Rb2CrF6 (Fm-3m), neutral Rb interstitial, 36-atom cell, from the pure elements; r²SCAN (remark: doubtful: the reference from which the result counts may be unsound); formation enthalpy -4.33 eV